Simulation summary

Calculations on the Ta–Si complex (Ta_Hf–Si_Hf) in monoclinic HfO₂ (charge 0, spin 1/2, about C1 symmetry, nucleus: O with 1 Si at 1.67 Å and 2 Hf at 2.13 to 2.18 Å, 1.67 Å from the atom with the most spin) with r2SCAN on HSE06 geometries yield a quadrupole coupling eQVzz/h of ¹⁷O of -3.14 MHz and a net spin on the atom (in its Voronoi cell) of 0.054 electrons.